First-principles data

ZnO(10-10)/MgO2H2(0001) interface by r2SCAN+rVV10 with HSE06 band edges -> valence offset (film less substrate) 1.67 eV, conduction offset (film less substrate) -2.35 eV
Fm-3m CaTe(100) on Fm-3m SnTe(100) by r2SCAN+rVV10 with HSE06 band edges -> valence offset (film less substrate) -1.10 eV, conduction offset (film less substrate) 0.669 eV
InSe(0001) (P-6m2)/zinc-blende BN(110) interface by r2SCAN+rVV10 with HSE06 band edges -> valence offset (film less substrate) 2.10 eV, conduction offset (film less substrate) -2.59 eV
P-3m1 SrMg2Bi2(0001) on R-3m NaYS2(0001) by r2SCAN+rVV10 with HSE06 band edges -> valence offset (film less substrate) 3.00 eV, conduction offset (film less substrate) 0.387 eV
ZrOS(110)/CaZrO3(001) interface by r2SCAN+rVV10 with HSE06 band edges -> valence offset (film less substrate) 1.48 eV, conduction offset (film less substrate) -0.667 eV
Pm-3m TlBr(100) on R-3 La4Ti3O12(10-14) by r2SCAN+rVV10 with HSE06 band edges -> valence offset (film less substrate) 0.924 eV, conduction offset (film less substrate) -1.72 eV
SiGe(110)/CuInO2(11-20) interface, lattice match 2 by r2SCAN+rVV10 with HSE06 band edges -> valence offset (film less substrate) 1.36 eV, conduction offset (film less substrate) 0.679 eV
I41/a CaMoO4(101) on P63mc GaN(10-10) by r2SCAN+rVV10 with HSE06 band edges -> valence offset (film less substrate) -2.03 eV, conduction offset (film less substrate) -0.406 eV
Li2Se(110)/BaSnO3(100) interface, lattice match 2 by r2SCAN+rVV10 with HSE06 band edges -> valence offset (film less substrate) 1.85 eV, conduction offset (film less substrate) 2.95 eV
monoclinic Ga2O3(100)/AgIn5Se8(001) interface by r2SCAN+rVV10 with HSE06 band edges -> valence offset (film less substrate) -2.27 eV, conduction offset (film less substrate) 0.720 eV
LaOBr(001)/Ba2ZrO4(001) interface by r2SCAN+rVV10 with HSE06 band edges -> valence offset (film less substrate) -2.69 eV, conduction offset (film less substrate) -2.28 eV
LaOCl(001)/TiO2(100) (P4_2/mnm) interface by r2SCAN+rVV10 with HSE06 band edges -> valence offset (film less substrate) 0.225 eV, conduction offset (film less substrate) 2.45 eV